Crystal  System  Theory  Remark  EA (adiabatic) [eV]
gaseous HfCpF3  name: (cyclopentadienyl)trifluorohafnium  r2SCAN-D4//ωB97X-D3(BJ)  not checked against measurements; the ion is at best metastable; a dipole-bound anion wouldn't show in this basis  -0.06
gaseous Si(nPr)Cl2  name: dichloro(propyl)silicon  ωB97M-V//ωB97X-D3(BJ)  -  2.31